DFT results

A chromium substitutional (Cr(C)) in diamond (C) (charge 0, spin 1, about Td symmetry, nucleus: Cr with 12 C at 1.78 to 2.57 Å, part of the defect and with the most spin) was studied in DD-PBE0 on HSE06 geometries (remark: not checked against measurements), where its ⁵³Cr quadrupolar coupling constant CQ equals 0.00 MHz.